We ran r2SCAN on the O2 interstitial in amorphous InGaZnO4 with a low mass density of 5.53 g cm⁻³ (void-adjacent site where it sits as triplet O2 in charge state 0, one O not bonded to any metal, the other bonded to Zn at 2.28 Å) (remark: a learned potential made the glass; not checked against measurements, and a related check on crystals missed; one site in one model) and found that its (-2/0) thermodynamic transition level below the conduction band edge is 0.27 eV, its (-1/0) thermodynamic transition level below the conduction band edge is 0.46 eV and its (-2/-1) thermodynamic transition level below the conduction band edge is 0.07 eV.